crystal; symmetry; case; theory; remark; result
trigonal InAl5N6; P3m1; at 20 GPa; PBEsol+D3(BJ); -; computed bandgap 1.77 eV
tetragonal AgPt2BiO4; I4/mmm; -; MACE-MPA-0 (machine-learned potential); without LO-TO splitting; highest Γ-point phonon frequency 579 cm⁻¹